With r2SCAN meta-GGA, we obtain for interstitial F in CoSi2 (Fm-3m) (remark: not checked against measurements) a formation energy relative to that of F's most stable site (extreme Co-rich limit, where a native defect costs no energy) of 0.99 eV, a formation energy relative to that of F's most stable site (extreme Si-rich limit, where a native defect costs no energy) of 1.93 eV and a formation energy relative to that of F's most stable site (chemical potentials midway between their two extremes) of 1.46 eV.
With a collision-limit estimate on PBE0-D3(BJ), we obtain for the gas-phase reaction TiCl4(thf) → TiCl4 + THF (thf: tetrahydrofuran) (remark: not checked against measurements; at the collision or kT/h limit) a log10 of an upper bound on the high-pressure rate constant in s⁻¹ (300 °C) of 13.1.
With HSE06 on r²SCAN geometries, we obtain for an In atom (bonded to 4 O; to 5 O without the defect; 3.55 Å from the defect) at an O vacancy holding two H (charge +2; as one H on metal and a hydroxyl; the missing O was bonded to 1 In and 2 Ga; nearest metals Ga at 1.8 Å, Ga at 1.9 Å, In at 2.4 Å, Ga at 3.4 Å and In at 3.8 Å) in a-InGaO (In:Ga = 1:1) (remark: such values missed their lab check, which had only other elements; a learned potential made the glass; the sign means little, as η is near 1) a quadrupole coupling C_Q of ¹¹⁵In of -302 MHz.
With transition-state theory on r²SCAN+rVV10, we obtain for the reaction [C2H3O2]* + Ta(NMe2)5 → NMe2* + [C2H3O2]Ta(NMe2)4* (Ta(NMe2)5 = pentakis(dimethylamido)tantalum) at a full inhibitor layer of acetic acid (bound by AcOH → C2H3O2* + ½ H2; 7.4 per nm²), less one molecule per cell, on pristine W(110) (1.48 nm² cell, gas at 10 Pa) (remark: not checked against measurements; from a constrained structure, not a true saddle; the final products' energy is unknown; with estimated vibrations) a log10 of the net rate per site in s⁻¹, ignoring competing reactions (150 °C) of -96.0, a log10 of the net rate per site in s⁻¹, ignoring competing reactions (250 °C) of -78.9 and a log10 of the net rate per site in s⁻¹, ignoring competing reactions (350 °C) of -67.2.